r2SCAN meta-GGA predicts that the (112) Ba1 F8 Pb1 Sr2 surface in I4/mmm has a surface energy of 0.36 J/m².

DFT (PBEsol) predicts that the (10-11) B3 Mo1 surface in R-3m has a surface energy of 2.95 J/m².

r2SCAN meta-GGA predicts that the (211) Nb4 O12 Sr3 surface in Im-3m has a surface energy of 1.37 J/m².

r2SCAN meta-GGA gives the (221) surface of OsGe32Si31 in P-43m (remark: may be polar) a surface energy of 1.47 J/m².

r2SCAN meta-GGA predicts that the (331) ordered RuSn0.0625Si0.9375 surface in Fm-3m has a surface energy of 1.80 J/m².

r2SCAN meta-GGA predicts that the (116) surface of ZrNi2Al5 in I4/mmm (no spin) has a surface energy of 1.83 J/m².

r2SCAN meta-GGA predicts that the (11-20) Cu3 Ir1 Mg2 surface in R-3m has a surface energy of 1.63 J/m².

r2SCAN meta-GGA gives the (110) Li1 Nd2 Si2 surface in P4/mbm a surface energy of 1.07 J/m².

r2SCAN meta-GGA predicts that the (10-10) Fe4 Ga1 Mn1 surface in P3m1 has a surface energy of 2.00 J/m².

r2SCAN meta-GGA gives the (001) Mn1 Ta2 surface in I4/mmm (spin polarization neglected) a surface energy of 3.35 J/m².

r2SCAN meta-GGA predicts that the (01-11) surface of Li3LaAs2 in P-3m1 has a surface energy of 0.63 J/m².

r2SCAN+rVV10 predicts that the (100) surface of Zn2VN3 in Cmc21 has a surface energy of 1.37 J/m².